formula	symmetry	case	method	zinc vacancy migration energy [eV]
trigonal CaZn2N2	No. 164	ion: Zn, by: vacancy, directions: 1	r2SCAN (on a learned potential's structures, which DFT didn't relax again where its forces were small, with any size correction from that potential's own relaxations)	0.13